Simulation summary

crystal & space group & case & method & remark & result \\
\hline
BiFeIn2O6 & R3 & - & r²SCAN+U & - & nearest neighbours (Fe–O) 2.03 Å; nearest neighbours (In–O) 2.12 Å; nearest neighbours (Bi–O) 2.27 Å \\
Mn$_{2}$PdO$_{6}$ & C2/m, No. 12 & - & r²SCAN+U+rVV10 & - & rms displacement along one axis at 0 K (Mn) 0.036 Å; rms displacement along one axis at 0 K (Pd) 0.030 Å; rms displacement along one axis at 0 K (O) 0.051 Å \\
CuAlP2S6 & R3 & - & r²SCAN and r²SCAN+rVV10 & - & electronic permittivity 6.26; ionic permittivity 2.71; refractive index 2.50; birefringence 0.631; reflectance below the gap 0.184; electronic polarisability 30.1 Å³ per formula unit \\
Sr3CdIrO6 & R-3c & - & r²SCAN & - & net magnetic moment 0.09 μB per atom \\
CaLaCuSe$_{2}$S & Cmcm, No. 63 & holes & r²SCAN+SOC & - & Seebeck coefficient at 300 K (doping 1e+18 per cm³) 583 μV/K; Seebeck coefficient at 300 K (doping 1e+19 per cm³) 388 μV/K; Seebeck coefficient at 300 K (doping 1e+20 per cm³) 212 μV/K; Seebeck coefficient at 300 K (doping 1e+21 per cm³) 88 μV/K \\
Ni$_{4}$GeSi$_{3}$ & P2$_{1}$/m, No. 11 & - & GGA-PBEsol & - & superconducting temperature at other mu star (0.10) 0.00 K; superconducting temperature at other mu star (0.16) 0.00 K \\
AgMg2AlSe4 & I-42m & - & r²SCAN+rVV10 & - & rms displacement at 298 K (Se, c) 0.121 Å; rms displacement at 298 K (Se, perpendicular to c) 0.116 Å \\
PtSe$_{2}$ & R$\bar{3}$m, No. 166 & holes & r²SCAN+SOC & The undoped crystal's own electrons and holes change the coefficient by 10 μV/K or more up to 10¹⁹ per cm³ at 300 K, up to 10²⁰ at 600 K and up to 10²⁰ at 900 K, and the second set's often at heavier doping and lower temperature too. Those values, of which some even have their sign reversed, hang on the gap, and on giving electrons and holes the same relaxation time. r2SCAN usually makes a gap too narrow. HSE06 gives these bands a gap of 0.46 eV & highest power factor over relaxation time (300 K) 8.1 ×10¹⁰ W/(m K² s); highest power factor over relaxation time (600 K) 20 ×10¹⁰ W/(m K² s); highest power factor over relaxation time (900 K) 25 ×10¹⁰ W/(m K² s) \\
SnPO$_{3}$F & P2$_{1}$/c, No. 14 & - & r²SCAN+rVV10 & - & energy above hull 0.0 meV/atom; cohesive energy 5.02 eV/atom; density 4.14 g/cm³; formation energy with spin-orbit coupling -2.271 eV/atom \\
Co$_{3}$TeO$_{8}$ & P6$_{3}$mc, No. 186 & - & r²SCAN+U & - & mean on site force constant (Co) 497 N/m; mean on site force constant (Te) 620 N/m; mean on site force constant (O) 267 N/m \\
CaGa4O7 & Pmn21 & - & r²SCAN & - & elastic constant (C11) 78.9 GPa; elastic constant (C12) -2.3 GPa; elastic constant (C13) 6.3 GPa; elastic constant (C22) 38.0 GPa; elastic constant (C23) -8.5 GPa; elastic constant (C33) 70.3 GPa \\
K$_{2}$LiTiAs$_{2}$ & Ibam, No. 72 & for T = 300 K & r²SCAN+rVV10 & - & median speed (heat carriers along the worst direction) 1.3 km/s; median lifetime (heat carriers along the worst direction) 10 ps \\